{"formula": "titanium molybdenum nitride (Ti₃MoN₄)", "sg": "Pm3̄m, No. 221", "xc": "HSE06", "ρ [g/cm^3]": 6.45, "energy relative to the most stable decomposition products [meV/atom]": 107}
{"formula": "YAu₂Zn₃ intermetallic", "sg": "P6/mmm, No. 191", "xc": "r2SCAN", "E_form [eV atom⁻¹]": -0.5}